Calculations on an interstitial F atom (F<sub>i</sub>) in cubic diamond (carbon) (q = -1) with HSE06 (remark: from a small supercell, whose images affect the defect strongly; rough, as an atom is too loosely held to be harmonic) yield a spring constant for stretching between fluorine and the closest carbon atom of 40.1 eV/Å², a k<sub>stretch</sub>(F–C) for the 2nd closest C atom to F of 11.4 eV/Å², a F–C stretching force constant for the 3rd nearest C atom of 13.1 eV/Å² and a bond-stretching force constant k between F and its 4th through 5th closest C atoms of 14.0 eV/Å².